With DFT (LDA), we obtain for Ti3WSi8 (Amm2) a mean density of states in a window of roughly ±0.4 eV centred on E_F of 0.487 states/eV per atom. With DFT-PBE, we obtain for Ba1 Mg1 O8 Pt6 (Pm-3, no. 200) (remark: doubtful) a mean density of states in a window of roughly ±0.4 eV centred on E_F of 0.247 states/eV per atom. With PW91, we obtain for Nb5MoC3B3 (P3m1) a mean density of states in a window of roughly ±0.4 eV centred on E_F of 0.441 states/eV per atom. Calculations on NaCl-type CuO with LAK yield a mean density of states in a window of roughly ±0.4 eV centred on E_F of 0.725 states/eV per atom. Calculations on TaNb3S8 (P2/m) (+1.5% biaxial strain in the (001) plane) with DFT-PBE yield a mean density of states in a window of roughly ±0.4 eV centred on E_F of 0.571 states/eV per atom, a strain energy of 4.574 meV per atom and an average in-plane normal stress (+ tensile, − compressive) of 2.439 GPa. With PBE+D3(BJ), we obtain for Mo1 Sn1 Te4 (P21/m, no. 11) (pressure: 3 GPa) a mean density of states in a window of roughly ±0.4 eV centred on E_F of 0.582 states/eV per atom. With DFT-PBE, we obtain for Co1 Hf3 Ni1 Si3 (Amm2, no. 38) ((001) in-plane biaxial strain of +0.8%) a mean density of states in a window of roughly ±0.4 eV centred on E_F of 0.623 states/eV per atom, a strain energy of 1.652 meV per atom and an average in-plane normal stress (+ tensile, − compressive) of 1.977 GPa. With DFT (LDA), we obtain for ordered VS1.5Se0.5 (P3m1, no. 156) a mean density of states in a window of roughly ±0.4 eV centred on E_F of 0.690 states/eV per atom, a spin polarization ratio near the Fermi energy of -6.71 % and a largest local magnetic moment (spin contribution) of 0.503 Bohr magnetons. With DFT-PBEsol, we obtain for Hf5SnN6 (C2/m) (+2.4% biaxial strain in the (010) plane, other dimensions held) a mean density of states in a window of roughly ±0.4 eV centred on E_F of 0.289 states/eV per atom, a strain energy of 21.80 meV per atom and an average in-plane normal stress (+ tensile, − compressive) of 11.53 GPa. With WC, we obtain for Hg1 Mg5 O6 (Cmmm, no. 65) (pressure: 5 GPa) a mean density of states in a window of roughly ±0.4 eV centred on E_F of 0.023 states/eV per atom. Calculations on Zr2TiTaSi8 (P2) (+3.38% shear strain between [100] and [010]) with DFT-PBE yield a mean density of states in a window of roughly ±0.4 eV centred on E_F of 0.260 states/eV per atom. With DFT-r2SCAN, we obtain for Ag2 Co1 O4 Sn1 (C2/m, no. 12) (NSP calculation) a mean density of states in a window of roughly ±0.4 eV centred on E_F of 0.268 states/eV per atom.